Calculated properties

WC predicts that MgEr2 (No. 139) has a density of states within about 0.2 eV of the Fermi energy of 11.62 states/eV per atom, an average band velocity magnitude at EF of 0.268 10⁵ m/s, a spin polarisation near the Fermi level of -93.01 % and a maximum local spin moment of 2.354 Bohr magnetons.
HSEsol gives the (100) surface of SrCoSi (P4/nmm) (9.7 Å film) a density of states within about 0.2 eV of the Fermi energy of 0.535 states/eV per atom.